Computed values

formula  system  functional  remark  initial-state In 1s core-level binding energy shift relative to the In average in the defect-free film [eV]  In 1s binding energy shift in the initial-state approximation, relative to the same atom without the defect [eV]
amorphous InGaZnO4 quenched at 3 K/ps  In atom (bonded to 5 O; to 6 O without the defect; 2.41 Å from the defect) at an O vacancy holding one H (charge +1; as H on metal; the missing O was bonded to 2 In and 1 Ga; nearest metals Ga at 1.9 Å, In at 2.0 Å, In at 2.4 Å, Ga at 3.3 Å and Zn at 3.4 Å)  r2SCAN  not checked against measurements; a learned potential made the glass; without the cell's charged background, about 0.2 eV higher per unit of positive charge; with the core hole its sign may differ  0.35  0.36